First-principles data

According to HSE06 hybrid DFT, tetragonal BaRhIrAl2 in I-4m2, tetragonal has a density of states within about 0.2 eV of the Fermi level of 0.149 states/eV per atom. According to HSE06 hybrid DFT, monoclinic ZnCd2C3N6 in C2/m, monoclinic ((010) plane strained biaxially by +2%) has a theoretical band gap of 3.36 eV. According to DFT (PBEsol), monoclinic ordered Cs0.4Li0.6I in C2/m, monoclinic (under an applied pressure of 4 GPa) has a longest distance from Li to its first shell of neighbours of 3.073 Å and a change in volume of -17.73 %. At the r2SCAN meta-GGA level, tetragonal Cs2HfCl4Br2 in I4/mmm, tetragonal (remark: doubtful) shows a hole mass (harmonic mean over directions) of 1.595 m_e.